First-principles data

rhombohedral LaIrNi2(11-20) surface in R3m, 4.2 Å film by rMS-RPBEl (remark: doubtful: it includes the strain energy of another functional's geometry) => surface energy per unit area 1.7 J/m2
cubic Cu12Al3Ge in Im-3m by WC => DOS within ~0.4 eV of EF 0.291 states/eV per atom
orthorhombic InAlS2 in Pnma by r²SCAN+rVV10 => cell length a 7.888 Å, b-axis lattice constant 3.705 Å, length of lattice vector c 13.00 Å
hexagonal Ti in P6/mmm by LAK => DOS within ~0.4 eV of EF 0.929 states/eV per atom
TiSnSe4 in C2/m by DFT (LDA) => DOS within ~0.4 eV of EF 0.446 states/eV per atom
tetragonal Ag5Al4 in I4/mmm by DFT-HSE06 => DOS within ~0.4 eV of EF 0.292 states/eV per atom
monoclinic Al6Te7Se in Pm by PET-OMat-S (machine-learned potential) (remark: doubtful: it includes the strain energy of another functional's geometry) => formation energy from the elements -0.4 eV per atom
tetragonal U2Cu2As3O in P4/nmm, Si replacing As (site 3 of 3), 8.33% Si by SOGGA => DOS within ~0.4 eV of EF 1.337 states/eV per atom, spin polarization near the Fermi level 79.37 %, net spin magnetic moment per cell 15.5 μ_B, max. atomic spin moment ms 2.093 μ_B
orthorhombic ScZnCrO4 in Imma by DFT (LDA) => max. atomic spin moment ms 2.873 μ_B
PtAu3B4 in C222 by DFT-PBEsol (remark: doubtful: the cell and its end members may not have kept one structure) => E_mix (ref. PtB and AuB, both I4/mmm) 29.09 meV atom⁻¹
ZrTiPd2, (110)-oriented film, about 13 Å thick (on the ordered crystal's own axes), with Ni for the outermost Pd by vdW-DF-cx => calculated energy band gap 0.0 eV
trigonal Pb2CdS3 in P-3m1, Te replacing S (next to 3 Cd and 3 Pb), 1 in 27 by PET-OMat-S (machine-learned potential) => energy of substitution 0.5 eV
orthorhombic ZrVCo in Imma by PET-OMat-S (machine-learned potential) => formation energy from the elements -0.3 eV per atom
trigonal GaAl5P6 in P31m, neutral Al vacancy defect (site 1 of 2), 36-atom cell by DFT (LDA) (remark: doubtful: the moment doesn't fit the electron count, so bands are partly filled on this k-mesh) => net spin magnetic moment per cell 1.5 μ_B, max. atomic spin moment ms 0.211 μ_B
cubic NbPdCu4 in F-43m, neutral Cu vacancy defect, 24-atom cell by DFT-PBEsol => DOS within ~0.4 eV of EF 0.514 states/eV per atom
Fe5Pt2PdNi2 in Pmmm, (110) surface, 4.3 Å film by HSE12s (remark: doubtful: it includes the strain energy of another functional's geometry) => surface energy per unit area 1.5 J/m2